DFT results

- Sc3GeSe2 [Immm]: DFT (r2SCAN) ρλ figure of merit along the worst transport axis 24.0 ×10⁻¹⁶ Ω m²
- actinium iridium boride Ac2Ir5B4 [Fmmm]: DFT (r2SCAN) ρλ figure of merit along the worst transport axis 66.3 ×10⁻¹⁶ Ω m²
- SrAu2P [I-4m2]: DFT (r2SCAN) ρλ figure of merit along the worst transport axis 24.6 ×10⁻¹⁶ Ω m²
- ordered PdIn0.75Ga0.25 [R3]: DFT (r2SCAN) ρλ figure of merit along the worst transport axis 15.8 ×10⁻¹⁶ Ω m²
- Y2Ir2Ga intermetallic [Immm]: DFT (r2SCAN) ρλ figure of merit along the worst transport axis 33.5 ×10⁻¹⁶ Ω m²
- Ca2Cu3Zn2 intermetallic [C2/m]: DFT (r2SCAN) ρλ figure of merit along the worst transport axis 23.2 ×10⁻¹⁶ Ω m²
- Zr3RuRh2Ga3 intermetallic [P-62m]: DFT (r2SCAN) ρλ figure of merit along the worst transport axis 27.0 ×10⁻¹⁶ Ω m²
- Ti4VCo3 intermetallic [Pmmm]: DFT (r2SCAN) ρλ figure of merit along the worst transport axis 18.8 ×10⁻¹⁶ Ω m², degree of transport spin polarisation 27 %
- YCu5In7 [Imm2]: DFT (r2SCAN) ρλ figure of merit along the worst transport axis 20.9 ×10⁻¹⁶ Ω m²
- Mg5Rh4Bi [P4/mmm]: DFT (r2SCAN) ρλ figure of merit along the worst transport axis 19.6 ×10⁻¹⁶ Ω m²
- Hf2CuZn3 intermetallic [Fmmm]: DFT (r2SCAN) ρλ figure of merit along the worst transport axis 14.2 ×10⁻¹⁶ Ω m²
- Y8PtGa2 intermetallic [C2/m]: DFT (r2SCAN) ρλ figure of merit along the worst transport axis 47.5 ×10⁻¹⁶ Ω m²
- calcium nickel arsenide Ca3Ni4As4 [Immm]: DFT (r2SCAN) ρλ figure of merit along the worst transport axis 23.5 ×10⁻¹⁶ Ω m²
- francium sodium manganese arsenide Fr2NaMnAs2 [Ibam]: r2SCAN+rVV10 ρλ figure of merit along the worst transport axis 324 ×10⁻¹⁶ Ω m², degree of transport spin polarisation 100 %
- Y2ScIrGa3Ge2 [Amm2]: DFT (r2SCAN) ρλ figure of merit along the worst transport axis 39.3 ×10⁻¹⁶ Ω m²
- VCuZn intermetallic [I4mm]: DFT (r2SCAN) ρλ figure of merit along the worst transport axis 24.0 ×10⁻¹⁶ Ω m²
- Ag2ZnGa3 intermetallic [C2/m]: DFT (r2SCAN) ρλ figure of merit along the worst transport axis 13.6 ×10⁻¹⁶ Ω m²
- rhodium indium phosphide Rh2InP [Pmmn]: DFT (r2SCAN) ρλ figure of merit along the worst transport axis 22.1 ×10⁻¹⁶ Ω m²
- molybdenum nickel iridium nitride Mo6Ni3IrN2 [P21]: DFT (r2SCAN) ρλ figure of merit along the worst transport axis 29.6 ×10⁻¹⁶ Ω m²
- Ca2Ni4GaP3 [P-4m2]: DFT (r2SCAN) ρλ figure of merit along the worst transport axis 15.3 ×10⁻¹⁶ Ω m²
- CaLa2Cu intermetallic [P4mm]: DFT (r2SCAN) ρλ figure of merit along the worst transport axis 24.4 ×10⁻¹⁶ Ω m², degree of transport spin polarisation -10 %
- Ni7(PO4)6 [P-1]: r2SCAN+U ρλ figure of merit along the worst transport axis 155 ×10⁻¹⁶ Ω m², degree of transport spin polarisation 100 %
- yttrium iron germanide Y6FeGe2 [P-62m]: DFT (r2SCAN) ρλ figure of merit along the worst transport axis 54.7 ×10⁻¹⁶ Ω m², degree of transport spin polarisation 24 %
- Ba2InBi3 intermetallic [Pnma]: r2SCAN+rVV10 ρλ figure of merit along the worst transport axis 137 ×10⁻¹⁶ Ω m²
- YAg5Al2 intermetallic [Immm]: DFT (r2SCAN) ρλ figure of merit along the worst transport axis 16.2 ×10⁻¹⁶ Ω m²
- platinum indium oxide Pt3InO6 [Cmmm]: DFT (r2SCAN) ρλ figure of merit along the worst transport axis 101 ×10⁻¹⁶ Ω m²
- Ca6P2NS [P21/c]: DFT (r2SCAN) ρλ figure of merit along the worst transport axis 287 ×10⁻¹⁶ Ω m², degree of transport spin polarisation 99 %
- TiCuZn6 [P4/mmm]: DFT (r2SCAN) ρλ figure of merit along the worst transport axis 21.9 ×10⁻¹⁶ Ω m², degree of transport spin polarisation -13 %
- Sc6GaAs2S3 [C2/m]: DFT (r2SCAN) ρλ figure of merit along the worst transport axis 30.4 ×10⁻¹⁶ Ω m²
- Ba4AgBi [C2/c]: DFT (r2SCAN) ρλ figure of merit along the worst transport axis 116 ×10⁻¹⁶ Ω m², degree of transport spin polarisation 3 %
- Sc2Hf3Zn2 intermetallic [R3m]: DFT (r2SCAN) ρλ figure of merit along the worst transport axis 33.1 ×10⁻¹⁶ Ω m²
- strontium magnesium copper germanide SrMg2Cu2Ge2 [R-3m]: DFT (r2SCAN) ρλ figure of merit along the worst transport axis 38.6 ×10⁻¹⁶ Ω m²